When a single manganese adatom at the B-type step edge, with its triangular microfacet, on rhodium (111) is calculated with transition-state theory on r²SCAN+rVV10 with PBEsol's prefactor (remark: this method missed its lab check on barriers; the slab's magnetism may be an artefact), the per-path rate constant for interlayer hopping down the step at 25 °C is 56 s⁻¹, the per-path rate constant for interlayer hopping down the step at 100 °C is 7600 s⁻¹, the per-path rate constant for interlayer hopping down the step at 250 °C is 2e+06 s⁻¹ and the per-path rate constant for interlayer hopping down the step at 400 °C is 4.6e+07 s⁻¹.